Simulation summary

At the HSE06 level, NaCoF₆ [#148] shows a net magnetization of 0.2 μB/atom.
According to rVV10, HfV₂S₃Se₃ [#156] has a net magnetization of 0.2 μB/atom.